Simulation summary

formula & system & functional & remark & result \\
\hline
Ni_i in amorphous SnO$_{2}$ & in the +2 charge state, mean over the most stable site of each cell & r²SCAN & this method missed its lab check; a learned potential made the glass; charge or spin leaves the guest in some cells & first-neighbour distance of the Ni atom 1.88 Å \\
amorphous In-Ga-O with In:Ga = 1:5 & 108 O atoms, defect-free, melt-quenched sample 3 & r²SCAN & such values missed their lab check; a learned potential made the glass & average magnitude of the ¹⁷O quadrupole coupling constant C_Q over all O atoms 5.19 MHz; mean absolute value of C_Q (e²qQ/h) for ¹⁷O at the 3 sites bound to 2 metal centres 5.62 MHz; mean absolute value of C_Q (e²qQ/h) for ¹⁷O at the 97 sites bound to 3 metal centres 5.35 MHz; mean absolute value of C_Q (e²qQ/h) for ¹⁷O at the 8 sites bound to 4 metal centres 3.03 MHz \\
amorphous Ga-Zn oxide (Ga:Zn = 1:2) & O atom (bonded to 4 Zn; 3.16 Å from the defect) at an O vacancy holding one H (charge -1; as H on metal; the missing O was bonded to 4 Zn; nearest metals Zn at 1.8 Å, Zn at 1.8 Å, Zn at 2.0 Å, Zn at 2.2 Å and Ga at 3.1 Å) & r²SCAN & such values missed their lab check; a learned potential made the glass; it may ionize in a larger cell; metals trap two of the electrons, and in HSE06 such forms are almost never as stable as charge +1 & ¹⁷O quadrupolar coupling constant C_Q -2.55 MHz; η (EFG) 0.16 \\
H2O adsorbed on Mo(110) precovered with 2.9 (CH3)3CN per nm² & 1.75 nm² cell & optB88-vdW//rev-vdW-DF2 & the same calculation in rev-vdW-DF2 missed its lab check on clean surfaces & adsorbate binding energy (negative = attractive) -0.53 eV \\
amorphous Ga$_{2}$O$_{3}$ (a-Ga$_{2}$O$_{3}$) & O atom (bonded to 3 Ga; 3.38 Å from the defect) at interstitial H (charge -1; as H on metal; nearest metals Ga at 1.6 Å, Ga at 1.9 Å, Ga at 2.9 Å, Ga at 3.0 Å and Ga at 3.4 Å) & HSE06 on r²SCAN geometries & such values missed their lab check; a learned potential made the glass; usually not the lowest form at this charge; includes a lasting rearrangement of the glass & ¹⁷O quadrupolar coupling constant C_Q 6.41 MHz \\
adatom of H on the S face on free-standing monolayer MoSSe (Janus 2H) & - & HSE & - & minimum stable defect charge q$_{min}$ 0.00 e \\
Mn-doped wurtzite ZnO with Mn on 8.33% of cation sites & zero stress, single Zn$_{44}$Mn$_{4}$O$_{48}$ SQS, lowest-energy unconstrained switching path found, 48 f.u. reversed & r²SCAN+rVV10 & - & transition-state cell volume normalized per cation site 24.11 Å³; transition-state c/a ratio 1.597 \\
reaction Ru(dmpd)2* + O* → Ru(CH3C(CH)CHC(CH2)CH3)(dmpd)* + OH* on Ru(0001) & dmpd: 2,4-dimethylpentadienyl & optB88-vdW//rev-vdW-DF2 & the same calculation in rev-vdW-DF2 missed its lab check; a lower path, on which other bonds change too, may exist; the barrier may be far too high, as the path may not begin at the reactant's lowest pose & E$_{act}$ vs. separately adsorbed reactants 1.54 eV \\
zircon-type ZrSiO$_{4}$ & O monovacancy adjacent to P on the Si site, charge 0, spin 1/2, about Cs symmetry, nucleus: O with 1 Si at 1.63 Å and 2 Zr at 2.16 to 2.19 Å, 2.16 Å from the atom with the most spin & r²SCAN on HSE06 geometries & in a test radical the isotropic part was over 25% off the all-electron value & ¹⁷O isotropic hyperfine coupling constant 1.97 MHz; ¹⁷O anisotropic HFCC A$_{aniso}$ (A∥ = A$_{iso}$ + 2A_aniso) -1.49 MHz \\
Rh(111) (clean) & band of the in-plane vibration of H bonded to three Rh (the lower in wavenumber of 2 such; one mode per cell) at the reacting site before the step SiH3* → SiH2* + H* (earlier: SiH4 dissociates at its bond to H), 1.0 nm² per periodic cell & r²SCAN+rVV10 & such values missed their lab check in r2SCAN+rVV10; two H had left the Si atom beforehand, which the equation doesn't show & wave number (harmonic) 656 cm⁻¹; harmonic frequency with H replaced by D 464 cm⁻¹ \\
a-InGaZnO (In:Ga:Zn = 1:1:2) & Ga atom (bonded to 4 O; 3.24 Å from the defect) at an O vacancy holding one H (charge +1; as H on metal; the missing O was bonded to 1 Ga and 2 Zn; nearest metals Ga at 1.9 Å, Zn at 1.9 Å, Zn at 2.5 Å, Ga at 3.3 Å and Zn at 3.4 Å) & r²SCAN & such values missed their lab check; a learned potential made the glass & C_Q (e²qQ/h) of ⁷¹Ga -4.8 MHz; η (EFG) 0.69 \\
low-density non-crystalline InGaZnO$_{4}$ (mass density 4.75 g/cm³) & Zn atom (neighbours O at 1.90, 1.94, 2.01 and 2.04 Å; nearest metal In at 3.08 Å; 3.99 Å from the defect) at an O vacancy holding one H (charge 0; as H on metal; the missing O was bonded to 3 In; nearest metals In at 2.3 Å, In at 2.3 Å, In at 3.0 Å, Zn at 3.2 Å and Ga at 3.2 Å) & HSE06 on r²SCAN geometries & a learned potential made the glass; this form is never the stable one in HSE06 & l = 0 component of the spin population in the atom's PAW augmentation sphere 0.001 electrons; p-orbital spin population in the atom's PAW sphere 0.001 electrons; n$_{d}$↑ − n$_{d}$↓ in the atom's PAW sphere 0.002 electrons \\